HSE06 run on Li3Sc4Ni4Zn3Sb7 (Imm2) finished: formation energy = -0.76 eV per atom
r²SCAN run on Sn3GeO6 (R3) finished: formation energy = -1.62 eV per atom